* ordered Ga₀.₅Al₀.₅N (Cm), biaxial ε∥ = -2%, (100) plane: PET-OMat-S (machine-learned potential) elastic strain energy 10.42 meV/atom, mean in-plane stress σ∥ (positive = tensile) -7.625 GPa
* In₃PSb₂ (I4/mmm): GGA-PBE mean atomic volume 26.6 A^3/atom
* GaN, biaxial ε∥ = +1.6%, (101̄0) plane: GGA-PBE elastic strain energy 6.454 meV/atom, mean in-plane stress σ∥ (positive = tensile) 5.510 GPa
* ordered Sn₀.₂₅Si₀.₇₅C (P3m1), biaxial ε∥ = +3%, (0001) plane: GGA-PBEsol (remark: without LO-TO splitting) top zone-centre optical mode 866 cm-1